Computed values

[DFT (r2SCAN)] Y2GeS [R-3m, rhombohedral]: average volume per atom = 23.6 A^3/atom
[hybrid DFT (HSE06)] AcAlO3 [Pm-3m, cubic]: smallest HSE06 direct gap between the first and second conduction bands near the band edge (up to 5 eV) = 0.00 eV
[DFT (r2SCAN)] Cu8In4Al4Te15S [P1]: incompressibility = 53 GPa
[DFT (r2SCAN)] AlB2-type ZrB2: density ρ = 6.07 g/cm^3, ΔE vs. competing phases = -279 meV per atom, cohesion energy = 7.09 eV per atom, Fermi-level density of states = 0.09 per eV per atom; vs experimental value: density = 6.1 g/cm³ (pore-free), cohesive energy = 7.11 eV per atom (hexagonal, atomization energy from thermochemical data at 298 K)